We ran r2SCAN on the (103) surface of alpha-ThSi2-type LaGe2 (outermost layer Ge, subsurface LaGe) and found that its work function φ is 4.02 eV.